When substitutional Li on the Ga site in rhombohedral indium gallium zinc oxide (R3m) (modeled as ordered, q = -2 defects at 1E20/cm³, no phonon scattering by electrons or holes) is calculated with PBEsol (partly with r²SCAN force constants) + T-matrix and Boltzmann transport (remark: the same calculation in r2SCAN missed its lab check on dopants that give free carriers; the defect's scattering is probably a little low; the real, disordered material conducts heat much less well), the κL (⊥ c, 300 K) is 21.9 W/m·K and the κph(300 K) along c is 16.0 W/m·K. We ran HSE06 (partly with r²SCAN force constants) + T-matrix and Boltzmann transport on substitutional F on the O site in alpha-gallium oxide (R-3c) (defect charge +1, conc. 1E20 cm-3, w/o free-carrier scattering, directional avg.) (remark: the same calculation in r2SCAN missed its lab check on dopants that give free carriers) and found that its phonon thermal conductivity at room temperature with the defect's mass mismatch but unchanged force constants is 14.7 W/m·K. When N on C's site in C (Fd-3m) (charge +1, no free-carrier scattering, 1e20 defects/cm³) is calculated with HSE06 (partly with r²SCAN force constants) + T-matrix and Boltzmann transport (remark: the same calculation in r2SCAN missed its lab check on dopants that give free carriers), the LTC at room temperature with a 20 nm boundary MFP is 76.7 W/m·K, the LTC at room temperature with a 100 nm boundary MFP is 297 W/m·K and the LTC at room temperature with a 1000 nm boundary MFP is 1070 W/m·K. We ran PBEsol (partly with r²SCAN force constants) + T-matrix and Boltzmann transport on substitutional Nb on the Si site in 4H-silicon carbide (P63mc) (4H, Si(k) site, q = +1, defect concentration 1×10²⁰ cm⁻³, free-carrier scattering neglected, directionally averaged) (remark: the same calculation in r2SCAN missed its lab check on dopants that give free carriers; from a small supercell, whose images affect the defect strongly) and found that its phonon thermal conductivity at room temperature with the defect's mass mismatch but unchanged force constants is 186 W/m·K. When substitutional Au on the Si site in β-silicon nitride (charge state -3, off-center Au, phonon-carrier scattering neglected, directionally averaged) is calculated with r²SCAN + T-matrix and Boltzmann transport (remark: this method missed its lab check on dopants that give free carriers; the defect's scattering is probably a little low; this method makes the pure crystal's conductivity far too high), the lattice thermal conductivity κL (300 K, 1e17 defects/cm³) is 202 W/m·K, the lattice component of the thermal conductivity at room temperature with 1 × 10¹⁸ defects per cm³ is 184 W/m·K, the lattice thermal conductivity at room temperature for a defect concentration of 1 × 10¹⁹ cm⁻³ is 119 W/m·K and the phononic thermal conductivity at room temperature with 1 × 10²⁰ defects per cubic centimeter is 39.3 W/m·K. We ran PBEsol (partly with r²SCAN force constants) + T-matrix and Boltzmann transport on an O substitutional in diamond cubic silicon (defect charge -1, 1 unpaired spin, O shifted off its lattice site, akin to an interstitial-vacancy complex, no phonon scattering by electrons or holes, 1E20 defects/cc) (remark: the same calculation in r2SCAN missed its lab check on dopants that give free carriers; leaves out scattering by the defect's spin or reorientation; from a small supercell, whose images affect the defect strongly; rough, as an atom is too loosely held to be harmonic; sensitive to a small gap between the defect's levels) and found that its phonon thermal conductivity at room temperature with the defect's mass mismatch but unchanged force constants is 124 W/m·K and its LTC at room temperature with the defect modelled solely by changes in interatomic force constants is 45.7 W/m·K. We ran HSE06 (partly with r²SCAN force constants) + T-matrix and Boltzmann transport on substitutional W on the Al site in α-alumina (q = +3, without phonon-carrier scattering, orientational average) (remark: the same calculation in r2SCAN missed its lab check on dopants that give free carriers; the defect's scattering is probably a little low) and found that its lattice thermal conductivity κL (300 K, 1e17 defects/cm³) is 37.3 W/m·K, its lattice component of the thermal conductivity at room temperature with 1 × 10¹⁸ defects per cm³ is 36.9 W/m·K, its lattice thermal conductivity at room temperature for a defect concentration of 1 × 10¹⁹ cm⁻³ is 33.8 W/m·K, its phononic thermal conductivity at room temperature with 1 × 10²⁰ defects per cubic centimeter is 22.6 W/m·K and its phonon heat conductivity for 1 × 10²¹ defects per cubic centimeter at room temperature is 8.78 W/m·K. When substitutional Ge on the Ga site in wurtzite gallium nitride (P63mc) (defect charge +1, conc. 1E20 cm-3, w/o free-carrier scattering, directional avg.) is calculated with HSE06 (partly with r²SCAN force constants) + T-matrix and Boltzmann transport (remark: the same calculation in r2SCAN missed its lab check on dopants that give free carriers; the defect's scattering is probably a little low), the LTC at room temperature with a 20 nm boundary MFP is 20.2 W/m·K, the LTC at room temperature with a 100 nm boundary MFP is 55.0 W/m·K and the LTC at room temperature with a 1000 nm boundary MFP is 125 W/m·K. We ran PBEsol (partly with r²SCAN force constants) + T-matrix and Boltzmann transport on interstitial Li in zinc-blende InP (F-43m) (charge +1, no free-carrier scattering, 1e20 defects/cm³) (remark: the same calculation in r2SCAN missed its lab check on dopants that give free carriers; the defect's scattering is probably a little low) and found that its LTC at room temperature with a 20 nm boundary MFP is 3.78 W/m·K, its LTC at room temperature with a 100 nm boundary MFP is 8.89 W/m·K and its LTC at room temperature with a 1000 nm boundary MFP is 20.4 W/m·K. When interstitial As in bixbyite In2O3 (Ia-3) (charge +3, no free-carrier scattering) is calculated with HSE06 (partly with r²SCAN force constants) + T-matrix and Boltzmann transport (remark: the same calculation in r2SCAN missed its lab check on dopants that give free carriers; the defect's scattering is probably a little low; rough, as it's largely extrapolated to long waves; rough, as an atom is too loosely held to be harmonic), the phonon heat conductivity for 1 × 10²¹ defects per cubic centimeter at room temperature is 1.96 W/m·K. We ran r²SCAN + T-matrix and Boltzmann transport on the Zn interstitial in zinc-blende aluminum arsenide (F-43m) (charge +2, defect conc. 1E20 cm-3, w/o free-carrier scattering) (remark: this method missed its lab check on dopants that give free carriers; the defect's scattering is probably a little low) and found that its LTC at room temperature with a 20 nm boundary MFP is 6.53 W/m·K, its LTC at room temperature with a 100 nm boundary MFP is 13.2 W/m·K and its LTC at room temperature with a 1000 nm boundary MFP is 24.3 W/m·K. We ran PBEsol (partly with r²SCAN force constants) + T-matrix and Boltzmann transport on interstitial Na in diamond-cubic Ge (Fd-3m) (charge +1, no free-carrier scattering) (remark: the same calculation in r2SCAN missed its lab check on dopants that give free carriers; the host's gap nearly or wholly closes in this functional) and found that its lattice thermal conductivity κL (300 K, 1e17 defects/cm³) is 49.9 W/m·K, its lattice component of the thermal conductivity at room temperature with 1 × 10¹⁸ defects per cm³ is 49.7 W/m·K, its lattice thermal conductivity at room temperature for a defect concentration of 1 × 10¹⁹ cm⁻³ is 48.3 W/m·K, its phononic thermal conductivity at room temperature with 1 × 10²⁰ defects per cubic centimeter is 39.9 W/m·K and its phonon heat conductivity for 1 × 10²¹ defects per cubic centimeter at room temperature is 24.5 W/m·K. When substitutional H on the O site in baddeleyite-type hafnium oxide (O site with CN = 3, q = +1, defect conc. 1E20/cm3, excl. free-carrier scattering, direction-averaged) is calculated with HSE06 (partly with r²SCAN force constants) + T-matrix and Boltzmann transport (remark: the same calculation in r2SCAN missed its lab check on dopants that give free carriers; the host's anharmonic force constants fit less well than usual), the phonon thermal conductivity at room temperature with the defect's mass mismatch but unchanged force constants is 13.0 W/m·K. We ran r²SCAN + T-matrix and Boltzmann transport on substitutional H on the N site in 2H-aluminum nitride (orientationally averaged, 1×10²⁰ cm⁻³ defects in the -2 charge state, H displaced on relaxation into an interstitial–vacancy-like pair, without phonon–carrier scattering) (remark: this method missed its lab check on dopants that give free carriers; the defect's scattering is probably a little low; its structure depends on the supercell's size) and found that its LTC at room temperature with the defect modelled solely by changes in interatomic force constants is 140 W/m·K. When substitutional B on the P site in zinc-blende aluminum phosphide (charge -2, defect conc. 1E20 cm-3, w/o free-carrier scattering) is calculated with PBEsol (partly with r²SCAN force constants) + T-matrix and Boltzmann transport (remark: the same calculation in r2SCAN missed its lab check on dopants that give free carriers), the phonon thermal conductivity at room temperature with the defect's mass mismatch but unchanged force constants is 73.3 W/m·K. When Sb on B's site in cubic BAs (F-43m) (neutral, 1e20 defects/cm³) is calculated with r²SCAN + T-matrix and Boltzmann transport (remark: this method missed its lab check; rough, as its electronic state depends on the k-points; rough, as an atom is too loosely held to be harmonic), the LTC at room temperature with a 20 nm boundary MFP is 16.9 W/m·K, the LTC at room temperature with a 100 nm boundary MFP is 38.7 W/m·K and the LTC at room temperature with a 1000 nm boundary MFP is 60.8 W/m·K. When Ge on B's site in zinc-blende BP (F-43m) (charge +1, no free-carrier scattering, 1e20 defects/cm³) is calculated with PBEsol (partly with r²SCAN force constants) + T-matrix and Boltzmann transport (remark: the same calculation in r2SCAN missed its lab check on dopants that give free carriers; from a small supercell, whose images affect the defect strongly), the phonon thermal conductivity at room temperature with the defect's mass mismatch but unchanged force constants is 174 W/m·K and the LTC at room temperature with the defect modelled solely by changes in interatomic force constants is 345 W/m·K. When substitutional Ge on the In site in w-indium nitride (defect charge +1, conc. 1E20 cm-3, w/o free-carrier scattering, directional avg.) is calculated with HSE06 (partly with r²SCAN force constants) + T-matrix and Boltzmann transport (remark: the same calculation in r2SCAN missed its lab check on dopants that give free carriers; the defect's scattering is probably a little low), the LTC at room temperature with a 20 nm boundary MFP is 10.5 W/m·K, the LTC at room temperature with a 100 nm boundary MFP is 23.7 W/m·K and the LTC at room temperature with a 1000 nm boundary MFP is 47.0 W/m·K. We ran PBEsol (partly with r²SCAN force constants) + T-matrix and Boltzmann transport on Ti on Ga's site in zinc-blende GaP (F-43m) (charge +1, no free-carrier scattering, 1e20 defects/cm³) (remark: the same calculation in r2SCAN missed its lab check on dopants that give free carriers; the defect's scattering is probably a little low; from a small supercell, whose images affect the defect strongly) and found that its LTC at room temperature with a 20 nm boundary MFP is 6.45 W/m·K, its LTC at room temperature with a 100 nm boundary MFP is 13.6 W/m·K and its LTC at room temperature with a 1000 nm boundary MFP is 25.3 W/m·K. When substitutional Ni on the Mg site in rock-salt magnesium oxide (defect charge +2, carrier-phonon scattering not included) is calculated with PBEsol (partly with r²SCAN force constants) + T-matrix and Boltzmann transport (remark: the same calculation in r2SCAN missed its lab check on dopants that give free carriers; the defect's scattering is probably a little low), the lattice thermal conductivity κL (300 K, 1e17 defects/cm³) is 54.2 W/m·K, the lattice component of the thermal conductivity at room temperature with 1 × 10¹⁸ defects per cm³ is 54.1 W/m·K, the lattice thermal conductivity at room temperature for a defect concentration of 1 × 10¹⁹ cm⁻³ is 52.7 W/m·K, the phononic thermal conductivity at room temperature with 1 × 10²⁰ defects per cubic centimeter is 43.8 W/m·K and the phonon heat conductivity for 1 × 10²¹ defects per cubic centimeter at room temperature is 24.5 W/m·K. We ran HSE06 (partly with r²SCAN force constants) + T-matrix and Boltzmann transport on substitutional Mo on the Sn site in rutile tin dioxide (defect charge +2, conc. 1E20 cm-3, w/o free-carrier scattering, directional avg.) (remark: the same calculation in r2SCAN missed its lab check on dopants that give free carriers; the change in the bonds probably reaches beyond the atoms calculated) and found that its phonon thermal conductivity at room temperature with the defect's mass mismatch but unchanged force constants is 46.9 W/m·K. We ran HSE06 (partly with r²SCAN force constants) + T-matrix and Boltzmann transport on substitutional As on the N site in c-boron nitride (charge +2, defect conc. 1E20 cm-3, w/o free-carrier scattering) (remark: the same calculation in r2SCAN missed its lab check on dopants that give free carriers; rough, as its electronic state depends on the k-points; the force constants are rough) and found that its phonon thermal conductivity at room temperature with the defect's mass mismatch but unchanged force constants is 371 W/m·K. When Ga on Zr's site in monoclinic ZrO2 (P21/c) (charge -1, no free-carrier scattering, 1e20 defects/cm³, averaged over directions) is calculated with r²SCAN + T-matrix and Boltzmann transport (remark: this method missed its lab check on dopants that give free carriers; the defect's scattering is probably a little low; the host's anharmonic force constants fit less well than usual), the LTC at room temperature with a 20 nm boundary MFP is 4.71 W/m·K, the LTC at room temperature with a 100 nm boundary MFP is 6.68 W/m·K and the LTC at room temperature with a 1000 nm boundary MFP is 8.65 W/m·K. We ran PBEsol (partly with r²SCAN force constants) + T-matrix and Boltzmann transport on substitutional P on the Ge site in tetragonal germanium dioxide (defect charge +1, conc. 1E20 cm-3, w/o free-carrier scattering, directional avg.) (remark: the same calculation in r2SCAN missed its lab check on dopants that give free carriers; the defect's scattering is probably a little low) and found that its LTC at room temperature with a 20 nm boundary MFP is 12.5 W/m·K, its LTC at room temperature with a 100 nm boundary MFP is 22.0 W/m·K and its LTC at room temperature with a 1000 nm boundary MFP is 32.9 W/m·K. We ran PBEsol (partly with r²SCAN force constants) + T-matrix and Boltzmann transport on Sn on Si's site in zinc-blende GeSi (F-43m) (ordered model, neutral) (remark: the same calculation in r2SCAN missed its lab check; the real, disordered material conducts heat much less well) and found that its lattice thermal conductivity κL (300 K, 1e17 defects/cm³) is 108 W/m·K, its lattice component of the thermal conductivity at room temperature with 1 × 10¹⁸ defects per cm³ is 103 W/m·K, its lattice thermal conductivity at room temperature for a defect concentration of 1 × 10¹⁹ cm⁻³ is 83.0 W/m·K, its phononic thermal conductivity at room temperature with 1 × 10²⁰ defects per cubic centimeter is 48.6 W/m·K and its phonon heat conductivity for 1 × 10²¹ defects per cubic centimeter at room temperature is 20.1 W/m·K.